{"formula": "interstitial hydrogen in amorphous indium gallium zinc oxide (In:Ga:Zn = 2:1:2)", "case": "sample-averaged", "xc": "HISS + transition-state theory with r²SCAN prefactors", "remark": "a learned potential made the glass; the activation energy is too high, to judge by measurements", "common logarithm of the defect's effective diffusion coefficient in cm² s⁻¹, 100 °C, EF = EC, trapping at charge -1 included": -19.8, "common logarithm of the defect's effective diffusion coefficient in cm² s⁻¹, 200 °C, EF = EC, trapping at charge -1 included": -15.8, "common logarithm of the defect's effective diffusion coefficient in cm² s⁻¹, 300 °C, EF = EC, trapping at charge -1 included": -13.3, "common logarithm of the defect's effective diffusion coefficient in cm² s⁻¹, 400 °C, EF = EC, trapping at charge -1 included": -11.5}
{"formula": "amorphous In-Ga-O with In:Ga = 1:1", "case": "O atom (bonded to 1 In and 2 Ga; 3.02 Å from the defect) at interstitial H (charge -1; as H on metal; nearest metals In at 1.7 Å, In at 2.0 Å, Ga at 3.2 Å, Ga at 3.5 Å and In at 3.5 Å)", "xc": "r2SCAN", "remark": "not checked against measurements; a learned potential made the glass; usually not the lowest form at this charge; includes a lasting rearrangement of the glass; without the cell's charged background, about 0.2 eV higher per unit of positive charge; with the core hole its sign may differ", "initial-state contribution to the O 1s binding energy shift from the average over O atoms in the defect-free film [eV]": 0.05, "initial-state ΔBE(O 1s) vs. the same atom without the defect [eV]": -0.33}
{"formula": "RuAl", "sg": "Pm-3m, #221", "case": "stretched along [110], otherwise unconstrained", "xc": "r2SCAN", "remark": "run without spin, though a magnetic state lies lower at the highest stress; past the first instability in r2SCAN", "true axial stress σt under 32.5% tensile strain [GPa]": 37.5}
{"formula": "amorphous In-Zn-O with In:Zn = 1:1", "case": "O atom (bonded to 2 In and 2 Zn; 3.06 Å from the defect) at an O vacancy (charge +2; the missing O was bonded to 4 In; nearest metals In at 2.1 Å, In at 2.3 Å, In at 2.3 Å, In at 2.6 Å and Zn at 3.0 Å)", "xc": "LAK on r²SCAN geometries", "remark": "such values missed their lab check; a learned potential made the glass", "oxygen-17 quadrupolar coupling C_Q [MHz]": 2.92}
{"formula": "one He atom on free-standing monolayer h-BN with a six-atom hole (one ring) whose 6 rim atoms each carry one H", "case": "in the physisorbed state", "xc": "r²SCAN+rVV10", "perpendicular distance to the sheet mid-plane [Å]": 2.48, "in-plane distance from the defect centre [Å]": 0.56, "QTAIM charge of He [e]": 0.00, "minimum interatomic distance d_min between guest helium and the sheet's hydrogen [Å]": 2.96, "minimum interatomic distance d_min between guest helium and the sheet's boron [Å]": 3.62, "minimum interatomic distance d_min between guest helium and the sheet's nitrogen [Å]": 3.54}
{"formula": "the reaction Mo(CO)* → Mo* + CO* on Si-terminated hexagonal MoSi2(10-11)", "xc": "rev-vdW-DF2", "remark": "this method missed its lab check; an earlier saddle may be higher", "forward activation barrier from the adsorbed reactant [eV]": 1.29}
{"formula": "dried a-SiO2 slab with a free OH coverage of 1.4 nm⁻² and strained Si exposed at the surface", "case": "C atom (in C6H15O3Si; bonded to 2 H, O and C; one of 3 alike) of reacted Si(OEt)4 (split into C6H15O3Si (on O) and C2H5O (on Si)), surface coverage 0.69 nm⁻²", "xc": "PBEsol ΔSCF on r²SCAN+rVV10 geometries", "remark": "its lab check passed, but had no case like this; one small patch, and a learned potential made the glass; the surface is metastable, as it has a lower form; other products may be lower", "binding energy Eb of the carbon 1s level with respect to the vacuum level of the surface without adsorbates (calibrated to one measured line) [eV]": 292.28}
{"formula": "[Bi(NH3)(H2O)7]³⁺ + NH3 ⇌ [Bi(NH3)2(H2O)6]³⁺ + H2O in water", "xc": "PBE0-D3(BJ)/SMD//B3LYP-D4 with 12 explicit outer waters", "remark": "the same calculation in ωB97M-V/SMD missed its lab check; the method's mean absolute error on like measurements is 2.2 log units", "log10 of the stability constant at 25 °C": 2.9}
{"formula": "gaseous Zr(nPr)(NMe2)3", "xc": "PBE0-D3(BJ)", "Zr-C internuclear separation (center-ligand) [Å]": 2.272, "Zr-N internuclear separation (center-ligand) [Å]": 2.036, "q_IAO of the central Zr [e]": 1.35, "Bader charge of the central Zr atom [e]": 2.32}
{"formula": "HfO2 in non-crystalline form", "case": "reaction Hf-O + H2 → Hf-H + H-O of one molecule with one Hf-O bond, attack on the Hf of an HfO7 unit at one 1.92 Å bond chosen for a low saddle point, leaving O shared by 2 Hf with a bridging angle of 113°", "xc": "r²SCAN+rVV10", "remark": "a learned potential made the glass", "calculated electronic gap of the cell at k = 0 before the gas molecule enters [eV]": 4.54, "calculated Eg (supercell, Γ, pre-reaction complex) [eV]": 4.59}
{"formula": "Si_3≡Si• defect near the interface of SiO2 on Si-strained Si0.75Ge0.25(001)", "case": "0.8 Å into the Si0.75Ge0.25 from interface 2, total charge 0, reaction: Si-H + HF → Si-F + H2", "xc": "r²SCAN+rVV10", "remark": "one path at one site in one model; not checked against measurements", "forward energy barrier [eV]": 1.42, "reverse energy barrier [eV]": 1.77, "reaction energy [eV]": -0.35}
{"formula": "zinc-blende InP", "sg": "F-43m, #216", "case": "Au_In center, net magnetization 3 μB (q = +1), 2 μB (q = 0)", "xc": "DD-r²SCAN", "remark": "the spin is unsure; such values missed their lab check", "vertical emission energy for radiative capture of an electron by the defect in charge state +1 [eV]": 1.22, "vertical photoionization energy for hole emission from charge state +1 [eV]": 0.26}